First-principles data

[DFT (PBE)] Sb2FeGaO6 (R3), -3% biaxial strain in the (0001) plane, other dimensions held: largest atomic spin magnetic moment = 4.100 Bohr magnetons
[DFT (r2SCAN)] GeSi11 (C2) (remark: doubtful): electron effective mass m* = 0.28 m₀
[SevenNet-l3i5+D3(BJ) (machine-learned potential)] ordered AlAs0.75Sb0.25 (P3m1): bulk modulus B = 64 GPa
[DFT (PBEsol)] hcp Pd (remark: without LO-TO splitting): ω_max(Γ) = 224 cm^-1
[DFT (PBEsol)] ordered Sc0.125Al0.875N (Cm): unit-cell edge length a = 9.991 angstrom, lattice constant b = 6.346 angstrom, c lattice constant = 5.490 angstrom, calculated density = 3.300 g/cm³, mean NN distance = 1.898 angstrom, conventional unit-cell parameter β = 90.06 deg
[MACE-MPA-0 (machine-learned potential)] O6 S1 Se1 Sr2 (Pm): heat of formation = -2.19 eV per atom
[DFT (PBEsol)] Zn2GaAl3O8 (Cm), +0.8% biaxial strain in the (100) plane: unit-cell edge length a = 17.04 angstrom, lattice constant b = 3.115 angstrom, c lattice constant = 5.395 angstrom, calculated density = 4.775 g/cm³, mean NN distance = 1.910 angstrom, shortest Ga–neighbor distance in the first coordination shell = 1.828 angstrom
[optB88-vdW] Bi1 Ge2 Sb1 Te5 (R3m): mean atomic volume = 33.4 Å3/atom
[MACE-MPA-0 (machine-learned potential)] Al1 In2 O6 Sc1 (R3), -1% strain applied along the [0001] axis: mean atomic volume = 11.5 Å3/atom
[DFT-LDA] N2 Si1 Zn1 (P3m1): frequency of the lowest Γ-point optical mode (negative values denote imaginary frequencies) = 166.9 cm^-1
[DFT (PBE)] MnCoNi2 (Pmmm), -2.4% biaxial strain in the (001) plane (remark: not the ground state): mean atomic volume = 11.1 Å3/atom
[PET-MAD-S 1.6 (machine-learned potential)] Cs2 Cu2 Se4 Ti1 (P42/mcm), -3% (001) biaxial strain: strain-induced change in total energy = 8.931 meV/atom, average in-plane stress (σxx + σyy)/2 (tensile > 0) = -1.850 GPa